When the Nb-Ir-Al compound Nb2IrAl3 (space group P63/mmc, hexagonal) is calculated with r2SCAN meta-GGA, the net spin moment is 0.0 Bohr magnetons per atom.
We ran r2SCAN meta-GGA on the Ba-Sr-Pd compound BaSrPd (space group Pnma, orthorhombic) and found that its net spin moment is 0.0 Bohr magnetons per atom.
We ran HSE06+D3 on NaSn2I5 (sodium tin iodide) (space group Pbam, orthorhombic) and found that its theoretical E_g is 2.3 eV.
We ran r2SCAN+U on Ca2FeNbO6 (calcium iron niobium oxide) (space group P21/c, monoclinic) and found that its formation energy per atom is -2.9 eV per atom.
We ran r2SCAN+rVV10 on RbNbO3 (space group P4mm) and found that its theoretical E_g is 2.0 eV.
We ran r2SCAN meta-GGA on Ni4Si7P (space group P-43m, cubic) and found that its formation energy per atom is -0.3 eV per atom.
When H8Si12C4O23F2 (space group P1, triclinic) is calculated with G0W0 from r2SCAN, the theoretical minimum direct gap minus fundamental gap from G0W0, excluding exciton binding is 0.04 eV.
We ran HSE06 hybrid DFT on AgMn12Se12At (space group R3, rhombohedral) and found that its formation energy per atom is -1.0 eV per atom.
When AlO(OH) (space group P63mc) (scheme: MBD-FI, parts: layers) is calculated with HSE06+MBD-FI (on r2SCAN+rVV10's structures), the HSE06+MBD-FI exfoliation energy is 130.3 meV/Å².
We ran r2SCAN meta-GGA on Zr9Be8PbSi8Bi (space group P2/m, monoclinic) and found that its incompressibility is 110 GPa.
We ran r2SCAN meta-GGA on Y2ZrO5 (yttrium zirconium oxide) (space group Cmcm, orthorhombic) and found that its net spin moment is 0.0 Bohr magnetons per atom.
We ran r2SCAN meta-GGA on ThCoSi3 (space group I4mm) and found that its G is 79 GPa and its Young's modulus (Y) is 199 GPa.